First-principles data

We ran HSE on ordered KI0.375Br0.5Cl0.125 [R-3m, No. 166] and found that its calculated VBM–CBM gap is 5.08 eV. We ran r²SCAN+rVV10 on Au2BaSbAs [P21/m, No. 11] and found that its calculated VBM–CBM gap is 0.00 eV. When LiPbAuS2 (lithium lead gold sulfide) [P2/c, No. 13] is calculated with HSE, the calculated VBM–CBM gap is 1.11 eV. We ran r²SCAN+rVV10 on Tl2Cu2ThSe4 (thallium copper thorium selenide) [C2/m, No. 12] and found that its calculated VBM–CBM gap is 1.20 eV. When MgCo2P [Pnma] is calculated with r²SCAN, the calculated VBM–CBM gap is 0.00 eV. We ran HSE on AgTlB2Cl8 [R-3, No. 148] and found that its calculated VBM–CBM gap is 5.57 eV. When La2Rh3InGe4 (lanthanum rhodium indium germanide) [P-4m2, No. 115] is calculated with HSE, the calculated VBM–CBM gap is 0.00 eV. When beta-BaP2O6 is calculated with HSE, the calculated VBM–CBM gap is 7.39 eV. We ran r²SCAN+rVV10 on Cs4CuAgP2 (cesium copper silver phosphide) [C2/m, No. 12] and found that its calculated VBM–CBM gap is 1.04 eV. We ran HSE on CuP4S3Br [Cmce, No. 64] and found that its calculated VBM–CBM gap is 2.66 eV. We ran HSE on CsRhP2S7 [C2] and found that its calculated VBM–CBM gap is 2.57 eV. When Y2Pt4Al5 [Fmmm] is calculated with r²SCAN, the calculated VBM–CBM gap is 0.00 eV. We ran GW (G₀W₀@r²SCAN) on InAl3Sb4 [P-43m] and found that its calculated VBM–CBM gap is 1.67 eV. When Sr3MoO6 (strontium molybdenum oxide) [P21/c, No. 14] is calculated with HSE, the calculated VBM–CBM gap is 3.70 eV. When Ba2Pd4InGe3 (barium palladium indium germanide) [P-4m2, No. 115] is calculated with r²SCAN, the calculated VBM–CBM gap is 0.00 eV. We ran r²SCAN on Cu2VGe (copper vanadium germanide) [P4/mmm, No. 123] and found that its calculated VBM–CBM gap is 0.00 eV.